At the HSE06 level, Al substituting for Pt (6-fold site) in Ba3Pt7Ga2 (C2/m) (1 in 21) shows a density of states within about 0.4 eV of the Fermi level of 0.298 states/eV per atom. At the PET-OMat-S (machine-learned potential) level, CoPdSi (P4/nmm, tetragonal) shows an elastic constant C44 of 56.93 GPa, a Poisson's ratio (Hill average) of 0.347, a longitudinal speed of sound in a polycrystal of 5.575 km/s, a transverse speed of sound in a polycrystal of 2.696 km/s and an elastic Debye temperature of 384.9 K. At the PBEsol level, Br$_{O}$ (3-fold site) in LuSeO$_3$F (P2$_1$/m, monoclinic) (1 of 12 replaced) shows a net spin moment of the cell of 1 μB. According to SCAN+rVV10, neutral V$_{P}$ in KPO$_2$F$_2$ (Pnma, orthorhombic) (24-atom cell, chemical potentials of the pure elements) (remark: doubtful: it includes the strain energy of another functional's geometry) has a formation energy of 10.7 eV. At the PBEsol level, Cr substituting for W in WTi2SiC4 (P3m1) (1 in 4) shows a substitution energy of -0.5 eV. According to r²SCAN+rVV10, neutral V$_{N}$ (site 2 of 2) in Sc$_2$N (R-3m, rhombohedral) (24-atom supercell) has a density of states within about 0.4 eV of the Fermi level of 0.859 states/eV per atom. At the PBEsol level, ordered Mg$_{0.5}$Cd$_{0.5}$S (Cm, monoclinic) shows a hole mass (harmonic mean over directions) of 0.527 m_e, a shear modulus (Hill average) of 17.74 GPa, a Young's modulus (Hill average) of 48.43 GPa, a Poisson's ratio (Hill average) of 0.365, a longitudinal speed of sound in a polycrystal of 4.859 km/s and a transverse speed of sound in a polycrystal of 2.241 km/s. According to PET-OMat-S (machine-learned potential), SrNi$_5$P$_2$ (Immm, orthorhombic) has a formation energy of -0.6 eV per atom.